Simulation summary

r2SCAN+rVV10 run on chalcopyrite cadmium tin arsenide finished: enthalpy of formation = -0.2 eV atom⁻¹ [lab value: formation enthalpy -60.7 kJ/mol]
DFT-r2SCAN run on monoclinic ordered Cs0.75Rb0.25EuMo2O8 (space group C2) finished: enthalpy of formation = -2.5 eV atom⁻¹
DFT-r2SCAN run on orthorhombic CrP (chromium phosphide) (space group Pnma) finished: enthalpy of formation = -0.6 eV atom⁻¹ [lab value: formation enthalpy -106.7 kJ/mol (298 K)]
DFT-PBEsol run on monoclinic Nb2VC2 (space group C2/m) finished: enthalpy of formation = -0.6 eV atom⁻¹